Computed values

Within r2SCAN with semicore states, an O atom (bonded to 3 In at 2.06 to 2.12 Å) in low-density amorphous InGaZnO₄ (4.75 g/cm³) (pristine, quenched model 1) (remark: such values missed their lab check; a learned potential made the glass) is found to have a ¹⁷O quadrupolar coupling constant C_Q of 3.81 MHz.